| Crystal | Case | Method | Remark | Result |
|---|---|---|---|---|
| O/W(110) (2×1), 0.5 ML in threefold hollow sites | band of the rock of CH3 bonded to N (the 2nd highest in wavenumber of 3 such; one mode per cell) at the reacting site after the step SiMe3(NMe2) → SiMe3* + NMe2*, cell covering 1.1 square nanometres | r²SCAN+rVV10 | not checked against measurements; the product may have lower forms | IR band intensity per simulation cell (electric field along the surface normal) 0.5 km/mol |
| amorphous indium gallium zinc oxide with an atomic ratio of In:Ga:Zn = 4:2:3 | O atom (bonded to 4 In; 3.97 Å from the defect) at an O vacancy with one H 3.4 Å away (charge -1; as H on metal; the missing O was bonded to 1 In, 1 Ga and 2 Zn; the metals nearest to the vacant site are In at 1.4 Å, In at 2.1 Å, In at 2.1 Å, Zn at 3.0 Å and Ga at 3.4 Å) | HSE06 on r²SCAN geometries | such values missed their lab check; a learned potential made the glass; metals trap two of the electrons, and in HSE06 such forms are almost never as stable as charge +1 | oxygen-17 quadrupolar coupling C_Q 2.42 MHz |